| Formula | Space group | Method | Remark | Result |
|---|---|---|---|---|
| B$_2$InN$_2$P | I$\bar{4}$m2 | mBJ | - | directionally averaged hole effective mass (harmonic mean) 0.427 m_e |
| Mg$_2$SnTe$_4$Tl$_2$ | C2/m | GGA-PBEsol | - | directionally averaged hole effective mass (harmonic mean) 0.259 m_e; VRH shear modulus G 12.31 GPa; E$_{VRH}$ 31.65 GPa; Poisson's ratio ν$_H$ in the Hill approximation 0.286; longitudinal sound velocity v$_l$ (polycrystalline) 2.556 km/s |
| Cs3AgBr4 | Pm-3m | DFT-LDA | doubtful | directionally averaged hole effective mass (harmonic mean) 1.076 m_e |
| Ge9Si | I-4 | r2SCAN meta-GGA | - | directionally averaged hole effective mass (harmonic mean) 0.077 m_e |
| CdI$_4$Li$_2$ | I$\bar{4}$2m | r2SCAN+rVV10 | - | directionally averaged hole effective mass (harmonic mean) 0.944 m_e |
| CaSrTe$_6$ | P$\bar{4}$ | r2SCAN meta-GGA | - | directionally averaged hole effective mass (harmonic mean) 0.658 m_e |
| CuPS$_4$ | P$\bar{1}$ | r2SCAN+D4 | - | directionally averaged hole effective mass (harmonic mean) 1.881 m_e |
| BiS$_4$Se$_2$Y$_3$ | Pm | HSE06+D3(BJ) | doubtful | directionally averaged hole effective mass (harmonic mean) 1.602 m_e |
| BeSe$_2$Te$_2$Zn$_3$ | Pmm2 | r2SCAN+rVV10 | - | directionally averaged hole effective mass (harmonic mean) 0.286 m_e |
| F$_6$SSr | C2/m | SG4 | doubtful | directionally averaged hole effective mass (harmonic mean) 1.672 m_e |
| AgBr$_5$INa$_2$Y | P1 | GGA-PBEsol | doubtful | directionally averaged hole effective mass (harmonic mean) 0.984 m_e |
| Pb$_5$S$_4$Te | P3m1 | TM | - | directionally averaged hole effective mass (harmonic mean) 0.714 m_e |
| AgCuF$_6$ | P312 | HSE06 hybrid DFT | - | directionally averaged hole effective mass (harmonic mean) 1.541 m_e; VRH shear modulus G 40.98 GPa; E$_{VRH}$ 103.9 GPa; second-order elastic constant C$_{11}$ 107.2 GPa; second-order elastic constant C$_{12}$ 44.55 GPa; second-order elastic constant C$_{13}$ 60.20 GPa |
| Ag2MnSiS3Se | Cm | DFT-LDA | doubtful: the gap is so narrow that the bands may be inverted | directionally averaged hole effective mass (harmonic mean) 0.967 m_e |
| CdMg$_4$S$_5$ | R3m | r2SCAN meta-GGA | - | directionally averaged hole effective mass (harmonic mean) 0.664 m_e |
| HgPb$_4$STe$_4$ | R$\bar{3}$m | r2SCAN meta-GGA | - | directionally averaged hole effective mass (harmonic mean) 0.640 m_e |
| B$_2$Ba$_2$MgS$_6$ | C2/m | TASK | doubtful | directionally averaged hole effective mass (harmonic mean) 0.839 m_e |
| BiF$_4$O$_4$P$_3$ | P1 | r2SCAN+D4 | doubtful | directionally averaged hole effective mass (harmonic mean) 1.938 m_e |
| LiS$_2$Y | P2/m | WC | - | directionally averaged hole effective mass (harmonic mean) 0.587 m_e |
| Ti2N2O | I4/mmm | GGA-PBEsol | doubtful | directionally averaged hole effective mass (harmonic mean) 0.510 m_e |
| Al4AsP3 | Pmm2 | GGA-PBEsol | doubtful | directionally averaged hole effective mass (harmonic mean) 0.332 m_e |
| HSbS2 | C2/m | r2SCAN+D3(BJ) | doubtful | directionally averaged hole effective mass (harmonic mean) 0.771 m_e |
| Mg$_2$PSb$_3$ | Cmc2$_1$ | r2SCAN meta-GGA | - | directionally averaged hole effective mass (harmonic mean) 0.175 m_e |
| Ca$_2$SnTe$_3$ | P$\bar{3}$m1 | MVS | - | directionally averaged hole effective mass (harmonic mean) 0.393 m_e |